At the DFT (r2SCAN) level, TaKSi2O7 (space group P4bm) shows a ΔE_f of -3.0 eV atom⁻¹.
At the DFT (r2SCAN) level, SmPN2 (space group Pmmn) shows a density ρ of 5.22 g/cc and a formation energy ΔE_cp relative to the most competing phases of 245 meV atom⁻¹.
At the DFT (r2SCAN) level, CoNi7Si8 (space group P-1) shows a bulk modulus K of 185 GPa.
At the DFT (r2SCAN) level, the (112) surface of NaCu2Ga8 (space group I4/mmm) shows a surface energy of 0.8 J/m^2.
According to rev-vdW-DF2, NaCs2SbF6 (space group Fm-3m) has a ΔE_f of -2.7 eV atom⁻¹.
According to DD-r2SCANH with spin-orbit coupling, NbCoSn (space group F-43m) has a DD-r2SCANH minimum direct gap minus fundamental gap of 0.27 eV.
At the r2SCAN+U level, the (001) surface of FeVO4 (space group Cmcm) shows a surface energy of 0.8 J/m^2.
At the DFT (r2SCAN) level, cesium vanadium nitride (CsVN2) (space group Fd-3m) (temperature: 300) shows a lattice contribution to the thermal conductivity at room temperature, maximized over direction (Boltzmann equation, r2SCAN functional) of 8.47 W m-1 K-1, an isotope-pure κ_ph at room temperature, averaged over directions (BTE, r2SCAN) of 8.47 W m-1 K-1, a four-phonon scattering fraction for heat-carrying modes at room temperature from the Boltzmann transport equation with r2SCAN of 13.0 %, a r2SCAN BTE mean free path Λ_50 at 50% thermal conductivity accumulation at room temperature of 5.9 nm, a lattice thermal conductivity along the a axis at room temperature from the Boltzmann transport equation with r2SCAN of 8.47 W m-1 K-1 and a lattice thermal conductivity along the b axis at room temperature (BTE, r2SCAN) of 8.47 W m-1 K-1.
At the DFT (r2SCAN) level, KErO2 (space group R-3m) shows a density ρ of 6.37 g/cc and a formation energy ΔE_cp relative to the most competing phases of -158 meV atom⁻¹. In experiments on it, the density is 6.25 g/cm³ (α-NaFeO2 type, X-ray density).
According to r2SCAN+rVV10, bismuth gallium oxide (Bi7Ga2O11) (space group Aem2) has a magnetic moment per atom of 0.0 Bohr magnetons per atom.
At the r2SCAN+U level, orthorhombic tungsten dioxide (space group Pnma) (temperature: 300, grain: 50) shows a phonon thermal conductivity in the c direction at room temperature from the BTE with r2SCAN+U force constants of 20.62 W m-1 K-1 and a fraction of bulk lattice thermal conductivity retained at a grain size of 50 nm (300 K, r2SCAN+U) of 28 %.
According to DFT (r2SCAN), the (10-12) surface of Mg-Rh-Ga compound MgRhGa (space group P-3m1) has a surface energy of 1.0 J/m^2.
At the hybrid DFT (HSE06) level, Zn4H2SCl4 (space group P63mc) shows a calculated E_g (direct) of 4.90 eV, a density ρ of 2.74 g/cc and a formation energy ΔE_cp relative to the most competing phases of 29 meV atom⁻¹.
At the DFT (r2SCAN) level, protactinium aluminum germanide (PaAl2Ge) (space group P4/mmm) shows an average volume per atom of 19 Å³/atom.
According to DFT (r2SCAN), the (110) surface of Ag3In8Ga (space group Pm-3m) has a surface energy of 0.6 J/m^2.
According to hybrid DFT (HSE06), zirconium tin selenide (ZrSn2Se4) (space group Pbam) has a calculated E_g of 1.0 eV.
According to strained cells' stresses (r2SCAN), Ag2PdO3 (space group Cm) (temperature: 900, bands: hse06, carriers: electrons, doping: 19) has a P-wave modulus (AMSET input) of 155 GPa.
According to r2SCAN+rVV10, tantalum oxytribromide (space group P42/mnm) has a bulk modulus K of 27 GPa.
At the DFT (r2SCAN) level, the (102) surface of rhodium telluride (Rh2Te) (space group I4/mmm) shows a surface energy of 1.0 J/m^2.
At the DFT (r2SCAN) level, barium gallium aluminum oxide (BaGaAlO4) (space group P21) shows a ΔE_f of -2.9 eV atom⁻¹.
At the DFT (r2SCAN) level, barium magnesium bismuth antimonide (Ba2Mg4BiSb3) (space group P-3m1) shows a density ρ of 4.76 g/cc, a formation energy ΔE_cp relative to the most competing phases of 1 meV atom⁻¹ and a cohesion energy of 3.01 eV atom⁻¹.
According to r2SCAN with the coupling to phonons, zirconium niobium nitride (ZrNb2N) (space group P4/nmm) has a γ (r2SCAN) of 15.54 mJ/(mol K²).
At the DFT (r2SCAN) level, uranium dodecaboride (space group Fm-3m) shows a largest atom-resolved magnetic moment of 0.92 μB, a magnetisation μ_0M of 0.00 T, a spin polarization ratio at the Fermi energy (absolute value) of 0.00 % and a FM stabilisation energy against the most favourable competing order of -18 meV per magnetic atom.
At the DFT (r2SCAN) level, cesium indium oxide (CsInO2) (space group I-42d) shows an electronic dielectric permittivity ε_el (r2SCAN meta-GGA) of 3.57.
At the r2SCAN+rVV10 level, barium gallium telluride (BaGa4Te7) (space group Pmn21) shows an average volume per atom of 33 Å³/atom.
According to r2SCAN+U, Mo2Si2O7 (space group P21/c) has a bulk modulus K of 165 GPa.
According to DFT (r2SCAN), the Pd-Ga compound Pd2Ga (space group Pnma) has a magnetic moment per atom of 0.0 Bohr magnetons per atom.
At the r2SCAN+rVV10 level, the (11-20) surface of titanium osmium phosphide (TiOsP) (space group P-62m) shows a surface energy of 2.4 J/m^2.
According to hybrid DFT (HSE06), yttrium scandium gold antimonide (YSc2Au3Sb4) (space group I-42d) has a calculated E_g (direct) of 1.03 eV.
At the DFT (r2SCAN) level, the (10-13) surface of Dy-Ga-Al compound DyGaAl (space group P63/mmc) shows an E_vac − E_F of 3.6 eV.
At the DFT (r2SCAN) level, the L21 AlMnCo2 (110) surface shows an E_vac − E_F of 4.7 eV.
At the r2SCANh level, bismuth titanium oxide (Bi2Ti3O9) (space group Cc) shows an average volume per atom of 13 Å³/atom.